* Y3PtNi2 in P4/mmm: DFT (PBEsol) B_0 102 GPa
* ZnLaPt2Al2 in P-3m1: SevenNet-l3i5 (machine-learned potential) B_0 106 GPa
* Hf2Zr4Ni3Ru3 in I4/mmm: DFT (PBEsol) B_0 176 GPa
* InB3N4 in P-43m: GFN1-xTB (tight binding) B_0 249 GPa